Simulation summary

Crystal	Space group	System	Theory	Result
Nb₁₀C₇	#12	(151) slab	r²SCAN	r2SCAN-calculated hydrogen adsorption energy ΔE_H -1.19 eV
Mn₆CuGeN₂	#123	(001) slab, slab: large	r²SCAN	r2SCAN-calculated hydrogen adsorption energy ΔE_H -0.34 eV; r2SCAN-calculated nitrogen adsorption energy ΔE_N -1.40 eV; E_ads(H) − E_ads(N) (r2SCAN) 1.07 eV
anti-Th3P4-type La₄Sb₃	-	(211) slab	r²SCAN	r2SCAN-calculated hydrogen adsorption energy ΔE_H -0.996 eV; energy of adsorption of CO (r²SCAN meta-GGA) -3.13 eV; r2SCAN adsorption energy of H relative to that of CO 2.14 eV
Fe7Co4Ga	P-1	(001) surface	r²SCAN	r2SCAN-calculated hydrogen adsorption energy ΔE_H -0.71 eV; r2SCAN-calculated sulfur adsorption energy ΔE_S -2.42 eV; E_ads(H) − E_ads(S) (r2SCAN) 1.71 eV
Ti₇MoN₈	#225	(100) slab	r²SCAN	r2SCAN-calculated hydrogen adsorption energy ΔE_H -0.51 eV; energy of adsorption of OH (r²SCAN meta-GGA) -0.999 eV; r2SCAN adsorption energy of H relative to that of OH 0.48 eV
ThW₂Si₂C	#123	(001) slab, slab: large	r²SCAN	r2SCAN-calculated hydrogen adsorption energy ΔE_H -0.41 eV
NiIrO₄	#65	(010) slab	r²SCAN	r2SCAN-calculated hydrogen adsorption energy ΔE_H -1.76 eV; energy of adsorption of CH₃ (r²SCAN meta-GGA) -0.64 eV; r2SCAN adsorption energy of H relative to that of CH₃ -1.11 eV
MgPt₄Ag	#65	(131) slab	r²SCAN	r2SCAN-calculated hydrogen adsorption energy ΔE_H -0.63 eV; energy of adsorption of CH₃ (r²SCAN meta-GGA) 0.49 eV; r2SCAN adsorption energy of H relative to that of CH₃ -1.12 eV